Computed values

CdSe (cadmium selenide) (space group #136), (001) surface plane, film 10.8 angstroms in thickness
functional: LDA
ionization potential: 5.81 eV
expt.: CdSe (wurtzite, P63mc): ionisation energy = 6.62 eV (photothreshold)

Zr<sub>2</sub>WMoC<sub>4</sub> (space group #10), point defect V<sub>C</sub><sup>0</sup> (next to 1 Mo, 2 W and 3 Zr), calculated in a cell of 32 atoms
functional: r2SCAN
average nearest-neighbor outward relaxation at the defect site: 0.103 angstrom
maximum host-atom displacement: 0.153 angstrom

PdSe2 (space group Pa-3), Hf substituting for Pd, 1 in 8
functional: r2SCAN
DOS within ~0.4 eV of E<sub>F</sub>: 0.599 states/eV per atom

FeGa<sub>5</sub> (space group #140), point defect Si<sub>Ga</sub> (2-fold site), 1 out of 20
functional: WC
remark: doubtful
cell spin magnetic moment: 1.02 μ_B

Pt<sub>2</sub>Ag (space group #139), point defect Au<sub>Pt</sub>, 1 out of 18
functional: PBEsol
substitutional energy: -0.02 eV

Mg<sub>4</sub>Cd<sub>8</sub>Hg<sub>4</sub>AsTe<sub>15</sub> (space group #1)
functional: HSE06
calculated widest DOS gap near the Fermi level E<sub>F</sub>: 1.411 eV
calculated occupied-unoccupied gap: 0.000 eV

TaMoSe<sub>4</sub> (space group #51), nanosheet, 2-layer
functional: r2SCAN+rVV10+SOC
E<sub>vac</sub> − E<sub>F</sub>: 5.63 eV

(100)-oriented YRuSi surface (space group #129), film 10.4 angstroms in thickness
functional: r2SCAN+SOC
DOS within ~0.2 eV of E<sub>F</sub>: 0.815 states/eV per atom

Ir<sub>4</sub>Bi<sub>3</sub>SbSe<sub>4</sub> (space group #146)
functional: HSEsol
remark: doubtful: it includes the strain energy of another functional's geometry
excess enthalpy over a mechanical mixture of P213 IrBiSe and P213 IrSbSe: 4.363 meV per atom

Ni<sub>4</sub>Ga<sub>3</sub>Ge (space group #146), point defect Ge<sub>Ni</sub><sup>0</sup> (next to 6 Ga, 1 Ge and 6 Ni), 32 atoms per supercell, pure elements as reference
functional: HSE06
remark: doubtful: it includes the strain energy of another functional's geometry
energy of formation: 3.05 eV

Hf<sub>4</sub>Co<sub>7</sub>Ge<sub>6</sub> (space group #229), vanadium at the Co position (6-fold site), 7.14% V-doped
functional: PBEsol
DOS within ~0.4 eV of E<sub>F</sub>: 0.517 states/eV per atom

NbW<sub>2</sub>MoCo<sub>8</sub> (space group #156)
functional: rev-vdW-DF2
DOS within ~0.4 eV of E<sub>F</sub>: 1.517 states/eV per atom

(100)-oriented K<sub>2</sub>LiScCl<sub>6</sub> surface (space group #87), film 10.3 angstroms in thickness
functional: HSE06
calculated electronic band gap: 4.93 eV

(110)-oriented Zr<sub>2</sub>TiCu surface (space group #123), film 10.8 angstroms in thickness
functional: HSE06
remark: doubtful: it includes the strain energy of another functional's geometry
surface formation energy: 1.75 J m⁻²

Cs<sub>2</sub>PtF<sub>6</sub> (cesium hexafluoroplatinate(IV)) (space group #164), (11-20) surface plane, film 9.3 angstroms in thickness
functional: HSE03
ionization potential: 7.41 eV

ZrSnS<sub>4</sub> (space group #11), nanosheet, 1L
functional: HSE06+D3
cleavage energy E<sub>cl</sub>: 0.22 J m⁻²